Simulation summary

With transition-state theory on optB88-vdW//r2SCAN+rVV10, we obtain for the reaction Ru(EtCp)2 → Ru(EtCp)* + EtCp* (Ru(EtCp)2 = bis(ethylcyclopentadienyl)ruthenium) at a full inhibitor layer of imidazole (bound by imidazole → C3H3N2* + ½ H2; 6.1 per nm²), less one molecule per cell, on bare Cu(111) slab (1.48 nm² slab cell, gas phase at 10 Pa) (remark: not checked against measurements; a surface atom is drawn up, over an unknown barrier; from a constrained structure, not a true saddle; its electronic state is in doubt; the final products' energy is unknown; with estimated vibrations) a log10 of the net rate per site in s⁻¹, ignoring competing reactions (150 °C) of -39.5, a log10 of the net rate per site in s⁻¹, ignoring competing reactions (250 °C) of -32.1 and a log10 of the net rate per site in s⁻¹, ignoring competing reactions (350 °C) of -27.0.

With rev-vdW-DF2//r2SCAN+rVV10, we obtain for bis(cyclopentadienyl)nickel adsorbed on a full inhibitor layer of aniline (bound by aniline → C6H6N* + ½ H2; 1.9 per nm²), less one molecule per cell, on bare Ru(0001) slab (1.57 nm² supercell) (remark: not checked against measurements) a molecular adsorption energy (negative if bound) of -3.22 eV.

With optB88-vdW//r2SCAN+rVV10, we obtain for the reaction C6H15OSi* + H2O → C6H16OSi + OH* at a full inhibitor layer of butyl(dimethylamino)dimethylsilane (bound by SiMe2(nBu)(NMe2) + H* → SiC6H15* + C2H7N; 2.5 per nm²) on amorphous HfO₂ with 6.7×10¹⁴ OH/cm² (1.19 nm² supercell) (remark: r2SCAN+rVV10 missed its lab check on layers' densities and losses; crowded by its periodic images; one patch of a glass that a learned potential made) an activation barrier (from the adsorbed state) of 0.65 eV and a transition-state energy (relative to the separated reactants) of -0.33 eV.

Calculations on the reaction MoO2Cl2 → MoO2Cl2* (between the inhibitors) at a full inhibitor layer of 2,2,6,6-tetramethyl-3,5-heptanedione (enol) (bound by Hthd → C11H19O2* + ½ H2; 1.7 per nm²) on bare (100) face of TiN (1.78 nm² supercell) with rev-vdW-DF2//r2SCAN+rVV10 (remark: not checked against measurements; its electronic state is in doubt; the adsorbed precursor is ionized, so this holds only at about one per cell; the top may be a constrained point on the way into the layer) yield an activation barrier (from the adsorbed state) of 0.24 eV.

Calculations on the reaction O-H* + HfCp(NMe2)3 → O-Hf(C5H5)(NMe2)2* + HNMe2 (HfCp(NMe2)3 = (cyclopentadienyl)tris(dimethylamido)hafnium) at a full inhibitor layer of CF3COOH (bound by CF3COOH + OH* → C2O2F3* + H2O; 3.4 per nm²), less one molecule per cell, on amorphous SiO₂ with 4.1×10¹⁴ OH/cm² (1.45 nm² slab cell, gas phase at 10 Pa) with transition-state theory on r2SCAN+rVV10 (remark: not checked against measurements; one patch of a glass that a learned potential made; the slab has a lower form; with estimated vibrations) yield a log10 of the net rate per site in s⁻¹, ignoring competing reactions (150 °C) of 4.1, a log10 of the net rate per site in s⁻¹, ignoring competing reactions (250 °C) of 3.8 and a log10 of the net rate per site in s⁻¹, ignoring competing reactions (350 °C) of 2.8.

Calculations on the reaction C6H9* + H2 → BuCCH + H* at a full inhibitor layer of 1-hexyne (bound by BuCCH → C6H9* + ½ H2; 5.4 per nm²) on bare W(110) slab (1.48 nm² slab cell, gas phase at 10 Pa) with transition-state theory on optB88-vdW//r2SCAN+rVV10 (remark: r2SCAN+rVV10 missed its lab check on layers' densities and losses; a barrierless path may exist; a higher saddle may lie on the way; a lower path may exist; the saddle may be that of another motion) yield a Arrhenius activation energy of the reaction from the adsorbed state (250 °C) of 0.46 eV, a log10 of the rate constant of the reaction from the adsorbed state in s⁻¹ (250 °C) of 7.3, a log10 of the reverse rate constant in s⁻¹ (250 °C) of -1.7 and a log10 of the reaction probability per collision (250 °C) of -21.7.

With transition-state theory on HSE06-D3(BJ)//r2SCAN+rVV10, we obtain for the reaction [C2H3O2]* + MoO2Cl2 → Cl* + [C2H3O2]MoO2Cl* at a full inhibitor layer of acetic acid (bound by AcOH + OH* → C2H3O2* + H2O; 4.1 per nm²) on Mo native oxide, modeled as a-MoO₃ with 4.1 OH/nm² (1.46 nm² slab cell, gas phase at 10 Pa) (remark: not checked against measurements; a structure isn't fully relaxed; from a constrained structure, not a true saddle; one patch of a glass that a learned potential made; the reference layer relaxed to a lower form; with estimated vibrations) a Arrhenius activation energy of the reaction from the adsorbed state (400 °C) of 1.06 eV, a log10 of the rate constant of the reaction from the adsorbed state in s⁻¹ (400 °C) of 5.3, a log10 of the reverse rate constant in s⁻¹ (400 °C) of 4.9 and a log10 of the forward rate per site in s⁻¹, ignoring the reverse reaction (400 °C) of -3.2.

Calculations on the reaction Ru(cymene)(chd) → Ru(cymene)* + chd* (Ru(cymene)(chd) = (1,3-cyclohexadiene)(p-cymene)ruthenium) on bare Mo(110) slab (1.12 nm² slab cell, gas phase at 10 Pa) with transition-state theory on rev-vdW-DF2//r2SCAN+rVV10 (remark: this method missed its lab check on sticking probabilities; a higher saddle may lie on the way; crowded by its periodic images; the adsorbed molecule has a nearly broken bond; the product can fall back, so it assumes a further step that takes 1 s; with estimated vibrations) yield a log10 of the net rate per site in s⁻¹, ignoring competing reactions (150 °C) of -9.8, a log10 of the net rate per site in s⁻¹, ignoring competing reactions (250 °C) of -6.5, a log10 of the net rate per site in s⁻¹, ignoring competing reactions (350 °C) of -5.4 and a log10 of the net rate per site in s⁻¹, ignoring competing reactions (450 °C) of -4.7.

Calculations on the reaction [C4H7O]* + Hf(NMe2)4 → NMe2* + [C4H7O]Hf(NMe2)3* (Hf(NMe2)4 = tetrakis(dimethylamido)hafnium) at a full inhibitor layer of butanal (bound by butanal → C4H7O* + ½ H2; 6.1 per nm²), less one molecule per cell, on bare Co(0001) (1.47 nm² cell) with optB88-vdW//r2SCAN+rVV10 (remark: not checked against measurements; from a constrained structure, not a true saddle; the reference layer relaxed to a lower form) yield a transition-state energy (relative to the separated reactants) of 2.95 eV and an activation barrier (from the adsorbed state) of 3.80 eV.

Calculations on the reaction RuO4 → RuO2* + O* + O* on bare (100) face of TiC (1.21 nm² slab cell, gas phase at 10 Pa) with transition-state theory on rev-vdW-DF2//r2SCAN+rVV10 (remark: this method missed its lab check on sticking probabilities; a structure isn't fully relaxed; its electronic state is in doubt; the path was followed in a higher electronic state) yield a log10 of the rate constant of the reaction from the adsorbed state in s⁻¹ (250 °C) of 3.5.

Calculations on the reaction O-H* + HfCl4 → O-HfCl3* + HCl at a full inhibitor layer of 3-hexyne (bound by hexyne + H* → C6H11*; 2.8 per nm²), less one molecule per cell, on wurtzite CoO(0001) with 5.7 bridging OH per nm² (a model of cobalt's native oxide) (1.40 nm² cell, gas at 10 Pa) with transition-state theory on optB88-vdW//r2SCAN+rVV10 (remark: not checked against measurements; from a constrained structure, not a true saddle; the products lie above the transition state; this method nearly closes the oxide's gap; with estimated vibrations) yield a log10 of the net rate per site in s⁻¹, ignoring competing reactions (150 °C) of 1.1, a log10 of the net rate per site in s⁻¹, ignoring competing reactions (250 °C) of 3.3 and a log10 of the net rate per site in s⁻¹, ignoring competing reactions (350 °C) of 4.0.

With transition-state theory on optB88-vdW//r2SCAN+rVV10, we obtain for the reaction F* + Hf(NEtMe)4 → NEtMe* + HfF(NEtMe)3 (Hf(NEtMe)4 = tetrakis(ethylmethylamido)hafnium) on amorphous Al2O3 with 7.2 F per nm² (2.22 nm² cell, gas at 10 Pa) (remark: r2SCAN+rVV10 missed its lab check on sticking probabilities; a lower path may exist; includes a rearrangement of the surface; one patch of a glass that a learned potential made; the saddle may be that of another motion; the slab has a lower form; with estimated vibrations) a log10 of the net rate per site in s⁻¹, ignoring competing reactions (150 °C) of -18.5, a log10 of the net rate per site in s⁻¹, ignoring competing reactions (250 °C) of -12.6, a log10 of the net rate per site in s⁻¹, ignoring competing reactions (350 °C) of -8.5 and a log10 of the net rate per site in s⁻¹, ignoring competing reactions (450 °C) of -5.9.

With transition-state theory on optB88-vdW//r2SCAN+rVV10, we obtain for tricarbonyl(trimethylenemethane)ruthenium adsorbed on Si₀.₅Ge₀.₅(100) with Si–Ge dimers each carrying OH on the Si and H on the Ge, the OH alternating sides along the row (1.22 nm² slab cell, gas phase at 10 Pa) (remark: not checked against measurements; one random arrangement of the alloy) a log10 of the equilibrium fractional coverage by the intact molecule, ignoring reactions (250 °C) of -7.4.

With transition-state theory on optB88-vdW//r2SCAN+rVV10, we obtain for the reaction Hf(NMe2)4 → C8H23HfN4* + H* (by C-H scission, on the surface's metal atoms; Hf(NMe2)4 = tetrakis(dimethylamido)hafnium) at a full inhibitor layer of aniline (bound by aniline → C6H6N* + ½ H2; 3.9 per nm²) on distorted cubic TaN(100), bare (1.54 nm² slab cell, gas phase at 10 Pa) (remark: not checked against measurements; a product has no bond to the surface, and might desorb; from a constrained structure, not a true saddle; its electronic state is in doubt; the ideal slab's distortion is peculiar to this cell; with estimated vibrations) a log10 of the net rate per site in s⁻¹, ignoring competing reactions (150 °C) of -28.6, a log10 of the net rate per site in s⁻¹, ignoring competing reactions (250 °C) of -24.8 and a log10 of the net rate per site in s⁻¹, ignoring competing reactions (350 °C) of -22.2.

Calculations on the reaction Ru(EtCp)2 → Ru(EtCp)* + EtCp* (Ru(EtCp)2 = bis(ethylcyclopentadienyl)ruthenium) at a full inhibitor layer of aniline (bound by aniline → C6H6N* + ½ H2; 3.0 per nm²) on bare Rh(111) slab (0.99 nm² supercell) with optB88-vdW//r2SCAN+rVV10 (remark: not checked against measurements; a product has no bond to the surface, and might desorb; its electronic state is in doubt; r2SCAN+rVV10's magnetism here may be an artefact; the inhibitors move aside, over an unknown barrier) yield a reaction energy (from the separated reactants to the adsorbed products) of 1.21 eV.

Calculations on the reaction Ru(cymene)(chd) → C16H21Ru* + H* (by C-H scission, and then H2O leaves to the gas, taking the surface's OH with it; Ru(cymene)(chd) = (1,3-cyclohexadiene)(p-cymene)ruthenium) on Cu2O(100) with 5.6 bridging OH per nm² (a model of copper's native oxide) (1.43 nm² cell, gas at 10 Pa) with transition-state theory on rev-vdW-DF2//r2SCAN+rVV10 (remark: this method missed its lab check on sticking probabilities; a lower path may exist; an upper limit; crowded by its periodic images) yield a log10 of the net rate per site in s⁻¹, ignoring competing reactions (150 °C) of -7.2, a log10 of the net rate per site in s⁻¹, ignoring competing reactions (250 °C) of -6.2, a log10 of the net rate per site in s⁻¹, ignoring competing reactions (350 °C) of -5.5 and a log10 of the net rate per site in s⁻¹, ignoring competing reactions (450 °C) of -4.9.